Bi₃SbAs₄ in Pm3̄m, cubic by r2SCAN+rVV10 → electron occupation of the 6s subshell per bismuth atom 1.9, EF-referenced center of mass of the occupied Bi 6s partial DOS -10.93 eV, electron occupation of the 6p subshell per bismuth atom 2.6, EF-referenced center of mass of the occupied Bi 6p partial DOS -3.84 eV, electron occupation of the 5s subshell per antimony atom 1.8, EF-referenced center of mass of the occupied Sb 5s partial DOS -8.96 eV
ZrTeO5 in C2/c by r²SCAN → me* (DOS) 0.59 m_0, effective density of states in the conduction band at room temperature 1.1e+19 cm^-3, energy separation to the next conduction band 1.86 eV, hole mass 2.1 m_0, valence-band density-of-states effective mass 2.2 m_0, effective density of states at the valence band edge at room temperature 8.3e+19 cm^-3